Calculations on polar orthorhombic (Pca21) HfO2 with Y on 12.5% of the cation sites and compensating vacancies on 3.12% of the O sites ((111) film at 0% biaxial strain, one quasi-random Hf28Y4O62 cell) with r²SCAN+rVV10 yield a Bader charge of O (average) of -1.38 e.
With r²SCAN+rVV10, we obtain for monoclinic P21/c ZrO$_{2}$ with 6.25% cation-site Pr doping and 1.56% of O sites vacant for charge compensation (relaxed lattice parameters and positions (zero stress), one Zr$_{30}$Pr$_{2}$O$_{63}$ SQS, no configurational averaging) a Bader charge of O (average) of -1.34 e.
Calculations on monoclinic P21/c Hf$_{0.5}$Zr$_{0.5}$O$_{2}$ with 6.25% cation-site Lu doping and 1.56% of O sites vacant for charge compensation (on a (001) polar-phase template at +2% epitaxial strain, in its own energetically favored orientation, one Hf$_{15}$Zr$_{15}$Lu$_{2}$O$_{63}$ quasirandom configuration) with r²SCAN+rVV10 yield a Bader charge of O (average) of -1.35 e.